Computed values

Formula & Symmetry & System & Theory & Result \\
\hline
CN2V2Zr & P3m1, #156 & (11-20) facet, 4.5 Å thin film & r²SCAN & E_vac − E_F 3.50 eV \\
LuPdIn intermetallic & P-62m, #189 & tin replacing indium, Sn doping level: 16.7% & LDA & D(E) averaged from about 0.4 eV below to about 0.4 eV above E_F 0.526 states/eV per atom \\
yttrium scandium nitride YSc2N3 & Immm, #71 & - & PET-MAD-S 1.6 (machine-learned potential) & bulk modulus B 172 GPa \\
C3Hf4N & R-3m, #166 & boron replacing carbon (site 2 of 2), site fraction 1/12 & r²SCAN & D(E) averaged from about 0.4 eV below to about 0.4 eV above E_F 0.133 states/eV per atom \\
ordered Ge0.75Si0.25 & P6_3mc, #186 & neutral germanium-site vacancy (next to 1 Ge and 3 Si), 32-site supercell & GGA-PBE & average outward displacement of the defect's nearest neighbors -0.144 Å; largest displacement of a host atom 0.528 Å \\
Ge2SeSnTe2 & P3m1, #156 & antimony replacing tellurium (3-fold site), site fraction 1/8 & GGA-PBE & energy of substitution 0.68 eV \\
magnesium silver nitride MgAgN & Pnma, #62 & - & GGA-PBEsol & mean atomic volume 12.9 Å^3/atom \\
C40 TaSi2 & P6222 & (0001) surface, 8.7 Å film & LDA & E_surf 2.68 J m⁻² \\
sodium titanium tin oxide Na8TiSn3O12 & C2, #5 & - & GGA-PBEsol & computed energy band gap 2.84 eV \\
palladium niobium selenide PdNb2Se6 & - & nanosheet & PW91 & computed energy band gap 0.00 eV \\
aluminum gallium arsenide Al2GaAs3 & Cc, #9 & - & LAK & hole conductivity effective mass (directional harmonic mean) 0.247 mₑ \\
ordered Cd0.5Zn0.5Cl2 & C2/m, #12 & nanosheet, number of layers: 1 & HSE06@PBE & VBM depth below vacuum 8.81 eV \\